With DFT-PBEsol, we obtain for the (110) surface of IrCo2Ag [Pmmm] (8.5 Å film) an average distance from each atom to its closest neighbor of 2.494 angstrom, a slab thickness d between the centres of the outermost atoms of 6.848 angstrom and a separation of the closest pair of atoms of 2.369 angstrom. Calculations on the (010) surface of TiTaGe2 [Amm2] (9.0 Å film) with DFT-PBEsol yield an average distance from each atom to its closest neighbor of 2.631 angstrom, a slab thickness d between the centres of the outermost atoms of 7.291 angstrom and a separation of the closest pair of atoms of 2.582 angstrom. Calculations on a nanosheet of CdI2-type iron diiodide (4 monolayers) with rev-vdW-DF2 yield an average distance from each atom to its closest neighbor of 2.803 angstrom, a vertical distance between the top and bottom atoms of 23.43 angstrom and a mean interlayer distance of 6.727 angstrom. Calculations on the (001) facet of fcc elemental lead (14.8 Å thick layer) with DFT-PBEsol yield an average distance from each atom to its closest neighbor of 3.385 angstrom, a slab thickness d between the centres of the outermost atoms of 12.03 angstrom and a separation of the closest pair of atoms of 3.356 angstrom. Calculations on the (11$\bar{2}$0) facet of Pd$_{2}$SeTe [P$\bar{6}$m2] (4.1 Å thick layer) with DFT-PBE yield an average distance from each atom to its closest neighbor of 2.545 angstrom, a slab thickness d between the centres of the outermost atoms of 2.819 angstrom and a separation of the closest pair of atoms of 2.499 angstrom. With DFT-PBE, we obtain for the (100) facet of C$_{2}$Hf$_{5}$N$_{3}$ [R$\bar{3}$m] (8.4 Å thick layer) an average distance from each atom to its closest neighbor of 2.142 angstrom, a slab thickness d between the centres of the outermost atoms of 7.381 angstrom and a separation of the closest pair of atoms of 2.004 angstrom. With DFT-PBE, we obtain for the (010) surface of K2NaAlAs2 [Ibam] (22.7 Å film) an average distance from each atom to its closest neighbor of 2.884 angstrom, a slab thickness d between the centres of the outermost atoms of 20.37 angstrom and a separation of the closest pair of atoms of 2.558 angstrom. Calculations on a nanosheet of PtSeTe [P3m1] (2 monolayers) with rev-vdW-DF2 yield an average distance from each atom to its closest neighbor of 2.612 angstrom, a vertical distance between the top and bottom atoms of 7.846 angstrom and a mean interlayer distance of 5.126 angstrom. Calculations on the (110) facet of rock-salt lutetium monoselenide (7.8 Å thick layer) with DFT-PBEsol yield an average distance from each atom to its closest neighbor of 2.739 angstrom, a slab thickness d between the centres of the outermost atoms of 6.133 angstrom and a separation of the closest pair of atoms of 2.694 angstrom. Calculations on a slab cut parallel to the (010) plane of IrNiSi$_{2}$ (thickness t ≈ 12 Å (ordered-cell indices), Pt substitution at the outermost Ir sites) with DFT-PBE yield an average distance from each atom to its closest neighbor of 2.342 angstrom, a vertical distance between the top and bottom atoms of 10.71 angstrom and a first-neighbor distance from a substitutional site to the film's host atoms of 2.357 angstrom. With DFT-PBEsol, we obtain for the (11-20) surface of Sc2GaAlN4 [P3m1] (6.6 Å film) an average distance from each atom to its closest neighbor of 1.920 angstrom, a slab thickness d between the centres of the outermost atoms of 5.277 angstrom and a separation of the closest pair of atoms of 1.810 angstrom. Calculations on the (110) facet of HfN$_{2}$Ti [P4/mmm] (6.6 Å thick layer) with DFT-PBE yield an average distance from each atom to its closest neighbor of 2.138 angstrom, a slab thickness d between the centres of the outermost atoms of 4.583 angstrom and a separation of the closest pair of atoms of 2.009 angstrom. Calculations on the (001) surface of theta-Al2O3 [C2/m] (10.9 Å film) with DFT-PBEsol yield an average distance from each atom to its closest neighbor of 1.766 angstrom, a slab thickness d between the centres of the outermost atoms of 9.905 angstrom and a separation of the closest pair of atoms of 1.708 angstrom. With DFT-PBEsol, we obtain for the (11-20) surface of CoNiSi4 [R-3m] (5.7 Å film) an average distance from each atom to its closest neighbor of 2.291 angstrom, a slab thickness d between the centres of the outermost atoms of 3.826 angstrom and a separation of the closest pair of atoms of 2.274 angstrom. Calculations on the (001) facet of fcc nickel (5.3 Å thick layer) with DFT-PBE yield an average distance from each atom to its closest neighbor of 2.452 angstrom, a slab thickness d between the centres of the outermost atoms of 3.415 angstrom and a separation of the closest pair of atoms of 2.452 angstrom. Calculations on a slab cut parallel to the (010) plane of calcium diantimonide (thickness ≈ 9 Å, Eu substituted for the outermost Ca) with DFT-PBE yield an average distance from each atom to its closest neighbor of 3.022 angstrom, a vertical distance between the top and bottom atoms of 6.623 angstrom and a first-neighbor distance from a substitutional site to the film's host atoms of 3.263 angstrom.